Simulation summary

yttrium nitride Y$_{5}$N (space group R$\bar{3}$m), (11$\bar{2}$0) surface, 5.2 Å thin film by HSEsol (remark: doubtful: it includes the strain energy of another functional's geometry) => surface energy 1.27 J/m²
(110)-oriented intermetallic RuFeRhGa surface (space group F$\bar{4}$3m), 4.2 Å thin film by DFT (PBEsol) => surface energy 2.30 J/m²